Calculated properties

compound & system & theory & remark & shift of the vacuum level by the adsorbate (relative to the adsorbate-free surface) [eV] \\
\hline
amorphous SiO2 with 4.1 OH per nm² & intact adsorbed WCl6, coverage 0.69 per nm² & r2SCAN on r2SCAN+rVV10 geometries & one small patch, and a learned potential made the glass; the surface is metastable, as it has a lower form & -0.07 \\